First-principles data

compound; space group; case; functional; remark; result
manganese oxide (Mn2O3); R-3; biaxially strained by -3% in the (0001) plane, cell otherwise fixed; r²SCAN; -; "mean distance to the closest neighbouring atom 1.918 angstrom; distance from manganese to the closest atom in its first coordination shell 1.875 angstrom; longest center-to-vertex distance in the Mn coordination polyhedron 2.661 angstrom"
Mn-Fe-Co compound Mn2FeCo; Imm2; -; GGA-PBEsol; -; "orbital moment m_orb of the most strongly magnetic element 0.044 μ_B; Voigt–Reuss–Hill shear modulus 104.6 GPa; Young's modulus (Voigt–Reuss–Hill average) 272.9 GPa; isotropic Poisson ratio (VRH) 0.305; vL (polycrystal) 6.550 km s⁻¹; vt (polycrystal) 3.471 km s⁻¹"
Ga6NP5; P3m1; biaxial ε∥ = -0.5%, (0001) plane; SCAN+rVV10; -; atomic volume 18.5 A^3/atom
Ta-Co compound Ta2Co; I4/mcm; +3% strain applied along the [110] axis; r²SCAN; -; "strain energy 7.445 meV atom⁻¹; uniaxial normal stress (compression negative) 5.060 GPa"
Sn3S2Te4; P3m1; -; r²SCAN+D3(BJ); -; formation enthalpy -0.21 eV atom⁻¹
Mg6MnAs2; P-62m; -0.75% uniaxial strain along [0001]; LDA; -; net spin moment 0.38 μB per atom
Sn2Te3; P1; -0.5% biaxial strain in the (001) plane; SOGGA; -; calculated E_gap 0.17 eV
zirconium cobalt germanide (Zr2CoGe2); C2/m; under an applied pressure of 10 GPa; r²SCAN; -; mean density of states in a window of roughly ±0.2 eV centred on EF 0.535 states/eV per atom
iron silicide (Fe12Si5); R32; -; LAK; -; net spin moment 1.70 μB per atom
MgHgZn8Se6Te4; C2; -; HSE; -; calculated smallest valence-to-conduction band gap at the same k-point 1.703 eV
W6S3O; Amm2; -; r²SCAN+rVV10; -; formation enthalpy -0.23 eV atom⁻¹
Sr2InAg4Ga3; P-4m2; -; PET-OMAD-S (machine-learned potential); without LO-TO splitting; ω_max(Γ) 188 cm⁻¹
Hf5Si3; P63/mcm; -; mBEEF; -; mean density of states in a window of roughly ±0.4 eV centred on EF 0.439 states/eV per atom
Ta-Ti-Al compound Ta4TiAl3; Fmmm; with the lattice vectors of Zr4TiAl3; r²SCAN; -; "mean distance to the closest neighbouring atom 2.943 angstrom; ⟨d⟩ from the Ta site to its 12 NNs 3.040 angstrom"
zircon-type GdVO4; -; +1.5% strain applied along the [110] axis; r²SCAN; -; conduction-band effective mass 1.09 m_0
rubidium niobium bromide (Rb2NbBr6); C2/m; -; PBEsol+DMFT; -; calculated E_gap 0.00 eV
Mn-Pt-Co-Sn compound MnPtCoSn; F-43m; -; SOGGA11; -; lowest ω_opt(Γ) (< 0 if imaginary) 120.2 cm⁻¹
Sr2ZnNSb; P21/m; -; r²SCAN; doubtful: it includes the strain energy of another functional's geometry; formation enthalpy -0.91 eV atom⁻¹
rubidium ruthenium fluoride (RbRuF6); R-3m; -; PET-OMat-S (machine-learned potential); -; bulk modulus K 14 GPa
strontium copper oxide (SrCuO2); Cmcm; -2% strain applied along the [010] axis; PBEsol+SOC; -; "mean density of states in a window of roughly ±0.2 eV centred on EF 0.731 states/eV per atom; largest local magnetic moment (spin contribution) 0.109 μ_B; max. abs. orbital moment on a single atom 0.013 μ_B"
strontium aluminum oxide (SrAlO3); Pm-3m; -; WC; -; mean density of states in a window of roughly ±0.2 eV centred on EF 0.775 states/eV per atom
Sc3RhGaAl2SnGe; Ima2; -; r²SCAN; -; atomic volume 18.3 A^3/atom
magnesium mercury lead arsenide (MgHgPb2As4); I-4; -; WC; -; "second-order elastic constant C44 22.44 GPa; isotropic Poisson ratio (VRH) 0.341; vL (polycrystal) 3.212 km s⁻¹; vt (polycrystal) 1.579 km s⁻¹; θD from elastic constants 169.8 K"
lead calcium tin oxide (PbCaSn2O6); P4/mmm; -; GW (G0W0 from HSE06); -; calculated smallest valence-to-conduction band gap at the same k-point 3.907 eV